compound, space group, case, functional, result
WS₂, -, "two-dimensional structure, +2% biaxial strain in its plane", LAK, WF 6.02 eV
CaGaAl₂As, P3m1, -2% uniaxial strain along [0001], GGA-PBE, V/N 22.2 Å³/atom